DFT results

| Crystal | Symmetry | System | Theory | Remark | Hf-177 isotropic HFCC [MHz] | Axial hyperfine constant b of hafnium-177 with A∥ = a + 2b [MHz] |
|---|---|---|---|---|---|---|
| monoclinic HfO2 | P2_1/c | C_i, charge +1, spin 1/2, about C1 symmetry, nucleus: Hf with 7 O at 2.03 to 2.22 Å, 3.0 Å from the atom with the most spin | DD-PBE0 on HSE06 geometries | the isotropic part lacks core polarization | 34.2 | 2.11 |
| ordered Hf0.5Zr0.5O2 | Pc | F_O-H_i, polar orthorhombic phase, Hf and Zr in alternate (001) planes, charge -1, spin 1/2, on the O site with 1 Hf and 2 Zr at a mean 2.11 Å, about C1 symmetry, nucleus: Hf with 7 O at 2.04 to 2.25 Å, 3.45 Å from the atom with the most spin | HSE06 | hardly checked against measurements for such a metal; this charge is never the stable one; the isotropic part lacks core polarization | 17.2 | -0.29 |